DFT results

According to r2SCAN meta-GGA, a strontium dopant on an yttrium site (Sr_Y) (site 2 of 2) in h-YInO3 (1 in 6) has a unit-cell parameter a of 6.351 angstrom, a c-axis length of 12.31 angstrom, a mean distance between the dopant and its 7 nearest neighbours of 2.546 angstrom and a ΔV_atom/V_atom of 2.037 %.